{"compound": "lucabindiite (KAs4O6Cl)", "method": "HSE06", "theoretical least direct gap [eV]": 4.84}
{"compound": "BaAg2O2", "space_group": "I41/amd", "method": "HSE06+D3", "theoretical least direct gap [eV]": 3.12, "density [g/cm³]": 7.21, "energy above competing phases [meV/atom]": 78}
{"compound": "NiCrO4 (nickel chromate)", "space_group": "Cmcm", "method": "HSE06", "theoretical least direct gap [eV]": 2.95}
{"compound": "LaO(IO3)", "space_group": "Pca2_1", "method": "HSE06", "theoretical least direct gap [eV]": 4.27, "theoretical band gap with spin-orbit coupling [eV]": 4.04}